isolated neutral Br–Kr atom pair, lowest-lying state found, rV(r)/(Z_1Z_2) in atomic units by scalar-relativistic r²SCAN (remark: not checked against measurements) → screening function φ(0.3 Å) 0.134, screening function φ(0.35 Å) 0.106, screening function φ(0.4 Å) 0.0839, screening function φ(0.45 Å) 0.0675, screening function φ(0.5 Å) 0.0555, screening function φ(0.6 Å) 0.0371
isolated neutral Ni–Au atom pair, lowest-lying state found, rV(r)/(Z_1Z_2) in atomic units by scalar-relativistic r²SCAN (remark: not checked against measurements) → screening function φ(1.4 Å) 0.00109, screening function φ(1.5 Å) 0.000697, screening function φ(1.6 Å) 0.000414, screening function φ(1.8 Å) 7.13e-05, screening function φ(2 Å) -9.1e-05, screening function φ(2.2 Å) -0.000163